zinc-blende ZnS (F-43m), Ge on Zn's site
functional: r²SCAN
unpaired electrons (charge +2): 0.0
unpaired electrons (charge +1): 1
unpaired electrons (charge 0): 0.0
local moment on the Ge atom (charge +1, in its PAW sphere): 0.19 μB